Computed values

[DFT (r2SCAN)] InGa2B2As5 (space group R3m, no. 160), at 1.5 GPa: cell length a = 3.796 angstrom, c = 47.54 angstrom, density = 5.462 g cm⁻³, average nearest-neighbor distance ⟨d_NN⟩ = 2.241 angstrom
[DFT-PBEsol] HfSi5Mo2Ru4 (space group I4/mmm, no. 139): bulk modulus = 251 GPa
[DFT (r2SCAN)] VMn3 (space group Pm-3m, no. 221) (remark: without LO-TO splitting): highest phonon wavenumber at q = 0 (without LO–TO splitting) = 377 1/cm
[WC] Hf4C (space group Pm-3m, no. 221) (remark: doubtful): average DOS within approximately ±0.2 eV of the Fermi level = 1.231 states/eV per atom
[hybrid DFT (HSE06)] CuPN2 (space group I-42d): calculated direct band gap = 3.567 eV
[DFT (r2SCAN)] Cd2Sn2S3Se (space group Cm, no. 8): effective mass of electrons = 0.50 m₀
[CHGNet 0.3.0 (machine-learned potential)] 4H-Cu (space group P63/mmc): structural energy difference ΔE relative to the fcc phase = -2.53 meV/atom
[hybrid DFT (HSE06)] tungsten ditelluride (space group P-6m2, no. 187) (remark: doubtful: it includes the strain energy of another functional's geometry): formation energy = -0.12 eV/atom; vs observed: WTe2 (Pmn21): formation enthalpy -38 kJ/mol (single crystal, 298.15 K, fluorine combustion calorimetry)